Calculated properties

Tl₂PbBi(110) surface in P4mm by r2SCAN → work function 3.84 eV
Au₂SnF₈ in P1̄ by the RPA on parting layers (on PBEsol's orbitals, with r2SCAN+rVV10's spacing and relaxation) → exfoliation energy by the RPA 14.0 meV/Å²
La₂O₂Te in I4/mmm, neutral vacancy on the La sublattice, La-rich by r2SCAN → formation energy 9.61 eV
Ti₃Nb₃Sn₂(101̄1) surface in R32 by r2SCAN → adsorption energy of whole H2O in r2SCAN -0.90 eV
La7RhTi8Sb8O48 in P312 by r2SCANh → magnetic moment 0.00 μB/atom
Fe₈Ga in I4/mmm by r2SCAN+rVV10 → volume 11.8 Å³/atom
CaIrSi3 in I4mm by r2SCAN → density 6.08 g/cm³, energy above competing phases -5 meV/atom, cohesive energy 5.31 eV/atom, states at Fermi level 0.37 per eV per atom
Pr3Th5As8 in R-3m by r2SCAN+rVV10 → density 8.31 g/cm³, energy above competing phases 2 meV/atom, states at Fermi level 0.38 per eV per atom
NaCaLuF₆ in P3 by HSE06 → calculated band gap 9.82 eV
Y₅Si₃ in P6₃/mcm, interstitial O by r2SCAN → binding energy of one added O atom 6.23 eV, volume that one added O atom takes up -7.8 Å³, change of the cell's net moment with one O atom added 0.00 μB
Mn₂V₃O₈(311̄) surface in C2/m by r2SCAN → ionization potential 4.85 eV
ilmenite NaBiO3 in R-3 by G0W0@r2SCAN, before the exciton → calculated band gap by G0W0, before the exciton 3.22 eV
BaCu2O2 in I41/amd by an optimally tuned hybrid with spin-orbit coupling → calculated band gap 2.99 eV
Ba₂MgO₃(101̄) surface in C2/c by the study of adsorption in HSE06+D4 (starting from r2SCAN's structures) → adsorption energy of F by HSE06+D4 0.061 eV
MoGeAs in C2/m by r2SCAN → density 8.00 g/cm³, energy above competing phases 55 meV/atom, cohesive energy 4.29 eV/atom, states at Fermi level 0.11 per eV per atom
In₂TiO₅ in Pnma, neutral vacancy on the O sublattice, O-rich by r2SCAN → formation energy 4.54 eV
SrGa₄O₇(001) surface in C2/c by learned potential, on a structure that it relaxed and DFT didn't → adsorption energy of F by a learned potential, on a structure that it relaxed and DFT didn't 0.27 eV
Na₂Mn₂S₃ in C2/c by r2SCAN+rVV10 → magnetic moment 0.00 μB/atom
pyrite-type Ir₃Te₈ in R3̄ by PBEsol (remark: with most of the surface rearranged) → mean surface energy of the equilibrium shape 0.674 J/m², share of the equilibrium shape on its main form of face 53 %, flatness of the equilibrium shape 1, elongation of the equilibrium shape 1.33, sphericity of the equilibrium shape 0.93, formation energy of a 5 nm particle -0.135 eV per atom
LaPt6Ga4 in P-6m2, (20-21) surface by RPBE → adsorption energy of whole N2 in RPBE -0.12 eV
Zr₅Co₂ in C2/c by r2SCAN → density 6.90 g/cm³, energy above competing phases 54 meV/atom, cohesive energy 5.54 eV/atom, states at Fermi level 0.78 per eV per atom
Rb2S3 in Cmc21 by r2SCAN+rVV10 → shear modulus 10 GPa, Young's modulus 25 GPa
DyNiSn₄ in Cmmm by r2SCAN → formation energy -0.35 eV/atom
NbPt₃(201) surface in Pmmn by r2SCAN → work function 5.04 eV
LiSr₃Pd in Pnma by r2SCAN → shear modulus 6 GPa, Young's modulus 15 GPa
BiPd₂Te₂ in P6₃/mmc by r2SCAN+rVV10 → barrier to sliding 14.01 meV/Å², barrier to sliding, at the harder gap if there are two 14.01 meV/Å²
VNi27Si26 in Pm-3m, (110) surface by r2SCAN → surface energy 0.65 J/m2
Hf₃Ni₂Si₃ in Cmcm by LDA → magnetic moment 0.00 μB/atom
AgInTe₂ in P4̄m2 by r2SCAN+rVV10 → density 5.94 g/cm³, cohesive energy 3.02 eV/atom [lab value: AgInTe2 (I-42d): cohesive energy 2.68 eV per atom (mass spectrometry); AgInTe2 (chalcopyrite, I-42d): density 6.12 g/cm³ (X-ray)]
SnV₄O₁₂ in C2 by HSE06 → formation energy -2.22 eV/atom
BaSr₃Zr₄O₁₂(100) surface in I4mm by HSE06, as a correction to r2SCAN+rVV10 (remark: from the mean of two faces 1.4 eV apart; the crystal distorts in a learned potential) → ionisation energy by HSE06 5.53 eV, electron affinity by HSE06 0.72 eV
orthorhombic perovskite SrZrO₃(010) surface in Pnma by r2SCAN+rVV10 (remark: from the mean of two faces 1.6 eV apart; about 1.6 eV more on a face of like energy) → semilocal electron affinity 0.93 eV, semilocal ionisation energy 5.22 eV